Calculated properties

Mo (#229), ordered alloy with La on 1 of 16 Mo sites, Mo<sub>15</sub>La (Pm-3m), neutral cell, [100] uniaxial tension with lateral and shear stresses relaxed by PBEsol (remark: not checked against measurements; earlier instabilities weren't tested) → ideal tensile strength (first maximum of the true stress) 23.4 GPa, engineering strain corresponding to the ideal tensile strength 10 %, relative change in ideal tensile strength (ITS) compared with the undoped material -22.4 %
amorphous In-Ga oxide (In:Ga = 1:1), O atom (bonded to 1 In and 2 Ga at 1.89 to 2.12 Å), defect-free, quenched sample 7 by r²SCAN with semicore states (remark: such values missed their lab check; a learned potential made the glass) → NQCC C_Q for ¹⁷O 4.76 MHz
single Cs adatom on freestanding 1H-MoS<sub>2</sub> monolayer with a vertical O_S + O_S substitutional pair by RPBE on r²SCAN+rVV10 geometries (remark: not checked against measurements) → penetration barrier through the sheet from the landing site 12.93 eV
one Nb atom on suspended single-layer 1T-HfS<sub>2</sub> with a closest-spaced pair of V_S, one per face by r²SCAN+rVV10 (remark: this method missed its lab check) → E<sub>sheet</sub> + E<sub>free</sub> atom − E<sub>sheet</sub>+atom at the most stable site 5.28 eV, penetration transition-state energy vs. free atom -3.16 eV, ΔE at the most stable site vs. bulk Nb 1.48 eV, energy at the through-sheet saddle point with respect to bulk niobium 3.60 eV, energy of the lowest-energy site referenced to the adatom on the pristine sheet -0.84 eV, energy of the penetration transition state referenced to the adatom on the pristine sheet 1.28 eV
hexagonal La2O3 (P-3m1), Zn on La's site, charge -2, spin 1/2, about Cs symmetry, nucleus: La with 7 O at 2.39 to 2.73 Å, 5.54 Å from the atom with the most spin by r²SCAN on HSE06 geometries (remark: this charge is never the stable one) → integrated spin magnetization in the atom's Voronoi volume 0.004 electrons
additional Zn adatom on Ru(0001) already carrying 15.7 Zn atoms/nm², surface cell area 1.59 nm² by r²SCAN+rVV10//rev-vdW-DF2 (remark: the same calculation in rev-vdW-DF2 missed its lab check on clean surfaces; the clean surface's cell may differ in width) → shift in adsorption energy vs. the clean surface (positive if weaker) 1.12 eV
gaseous GaMe(hfac), name: (hexafluoroacetylacetonato)(methyl)gallium by G0W0@ωB97X-D3(BJ)//ωB97X-D3(BJ) (remark: not checked against measurements) → IE of occupied level 7, numbered from the top with degenerate levels merged 13.4 eV, IE of occupied level 8, numbered from the top with degenerate levels merged 14.0 eV, IE of occupied level 9, numbered from the top with degenerate levels merged 14.5 eV, IE of occupied level 10, numbered from the top with degenerate levels merged 14.7 eV, IE of occupied level 11, numbered from the top with degenerate levels merged 15.0 eV, IE of occupied level 12, numbered from the top with degenerate levels merged 15.5 eV
dissociation step *CHCHCCHCHCO → *CHCHCCHCH + *CO on the (100) facet of Rh by r²SCAN+rVV10//rev-vdW-DF2 (remark: the same calculation in rev-vdW-DF2 missed its lab check) → forward barrier E<sub>a</sub>,fwd, referenced to the adsorbed reactant 0.61 eV